With r2SCAN+rVV10, we obtain for K3S6ScY2 (C2/m) an E_f of -2.15 eV per atom.
With r2SCAN+rVV10, we obtain for C2H8N4O4Se (P-1) an elastic constant C44 of 11.9 GPa, an elastic constant C55 of 16.3 GPa, an elastic constant C66 of 6.3 GPa, an elastic constant C14 of -14.1 GPa, an elastic constant C15 of -6.2 GPa and an elastic constant C16 of 2.1 GPa.
Calculations on F6PdTi (R-3) with r²SCAN yield a modulus of rigidity (G) of 22.0 GPa, a Young's modulus of 48.8 GPa, a lateral contraction ratio ν of 0.11, a D_calc of 4.12 g cm⁻³, a hydrostatic bulk modulus of 18.0 GPa and an A_U of 5.4.
With r²SCAN, we obtain for Sr2AgZn (Fm-3m) a DOS(E_F) of 0.84 per eV per atom.